DFT results

* Nb$_2$MoCo (space group P4/mmm), +1.2% [001] uniaxial strain: r2SCAN+rVV10 calculated band-gap energy 0.00 eV
* ordered MoS$_{0.5}$Se$_{1.25}$Te$_{0.25}$ (space group P3m1): rVV10 arithmetic mean of the Voigt and Reuss shear moduli 26.18 GPa, VRH Young's modulus 66.26 GPa, C11 142.5 GPa, C12 9.97 GPa, C13 29.24 GPa, C33 46.86 GPa
* IrTeCl (space group P3m1): rev-vdW-DF2 average volume per atom 23.6 Å³/atom
* MgNiIn (space group I4mm): rMS-RPBEl average volume per atom 17.0 Å³/atom
* Nb$_2$O$_5$ (space group C2/m), uniaxial ε_[001] = +3%, ε$_⊥$ = 0: PBEsol lowest optical-branch frequency at the BZ center (negative for an imaginary mode) 103.2 cm^-1, average high-frequency dielectric constant 4.205, mean long-wavelength refractive index 2.050; vs expt.: unstrained Nb2O5 (B, C2/c): refractive index = 2.64 (at 632.8 nm)
* Ga$_5$AlP$_2$Sb$_4$ (space group P3m1): PET-OMAD-S (machine-learned potential) arithmetic mean of the Voigt and Reuss shear moduli 29.53 GPa, VRH Young's modulus 75.34 GPa, C11 98.00 GPa, C12 35.46 GPa, C13 30.74 GPa, C33 114.7 GPa
* Hf$_3$Al$_5$B (space group R32): HSE06 ΔE$_f$ -0.24 eV/atom
* NbGeP (space group P4/nmm): N12 ΔE$_f$ -0.69 eV/atom
* InGaSSe$_2$ (space group Cc): PBEsol (remark: without LO-TO splitting) top zone-centre optical mode 368 cm^-1
* LaZnSi (space group P-6m2): optB88-vdW calculated band-gap energy 0.00 eV
* Hf$_2$TiCN$_2$ (space group I4/mmm): LDA density of states within about 0.2 eV of the Fermi energy 0.270 states/eV per atom
* Hf$_2$PtSi$_2$ (space group Immm): LDA ΔE$_f$ -1.01 eV/atom
* In$_2$GaP$_3$ (space group P3m1), -2.25% isotropic strain within the (0001) plane: GFN1-xTB (tight binding) average volume per atom 24.2 Å³/atom
* InAl$_5$As$_6$ (space group C222): optPBE-vdW calculated band-gap energy 1.27 eV
* SrAgSi (space group P6$_3$/mmc): SCAN density of states within about 0.2 eV of the Fermi energy 0.757 states/eV per atom
* CdZnSe2 (space group P-4m2), +2% biaxial strain in the (001) plane: PBEsol elastic strain energy 3.202 meV atom⁻¹, half-trace of the in-plane stress tensor (compression negative) 1.084 GPa
* AgAlSnTe$_4$ (space group I$\bar{4}$): TASK hole eff. mass (directional harmonic avg.) 0.315 m_0
* NaCaCdInBr$_6$ (space group R3): optPBE-vdW calculated band-gap energy 2.18 eV
* HfNbPd$_4$ (space group Pmmm): r2SCAN ΔE$_f$ -0.62 eV/atom
* half-Heusler TiIrAs: PBEsol (remark: doubtful) average high-frequency dielectric constant 18.93, mean long-wavelength refractive index 4.351
* AlScIn2N4 (space group Cmmm): revPBE0 calculated minimum direct band gap 2.847 eV
* RhAu (space group I4$_1$/amd): vdW-DF magnetic moment per atom 0.50 μB per atom
* CaAlIn$_5$ (space group P4/mmm): PBEsol average volume per atom 24.9 Å³/atom
* Ca$_2$Pd$_3$Sn$_2$ (space group R3m): r2SCAN ΔE$_f$ -0.72 eV/atom
* TaIr$_3$ (space group P6$_3$/mmc): PBEsol density of states within about 0.2 eV of the Fermi energy 0.354 states/eV per atom
* ordered Zr$_{0.5}$Ti$_{2.5}$Te$_2$ (space group Cmmm): BEEF-vdW ΔE$_f$ -0.54 eV/atom
* Pb$_3$S$_2$Se (space group C2/c), -2.4% isotropic strain within the (001) plane: HISS+SOC average volume per atom 26.5 Å³/atom
* NiWO$_4$ (space group P2/c): HSE06 (remark: not the ground state; doubtful: the reference from which the result counts may be unsound) ΔE$_f$ -1.96 eV/atom; vs expt.: formation enthalpy = -1128.4 kJ/mol, or -1.9492 eV/atom (298 K)
* Cd$_4$Mg$_2$STe$_5$ (space group P3m1): PBEsol C13 28.35 GPa, C33 68.89 GPa, C44 11.71 GPa, Poisson's ratio (Hill) 0.350, longitudinal wave velocity of the polycrystalline aggregate 3.440 km/s, polycrystalline transverse sound velocity 1.651 km/s
* Ti$_2$HfCN$_2$ (space group Imm2): PET-OMAD-S (machine-learned potential) (remark: without LO-TO splitting) top zone-centre optical mode 684 cm^-1
* Ga2GeSe (space group I-42d), at 4 GPa: HSE06 (V − V$_0$)/V$_0$ -5.819 %
* Zr3Se2 (space group I4/mmm): LDA density of states within about 0.2 eV of the Fermi energy 0.494 states/eV per atom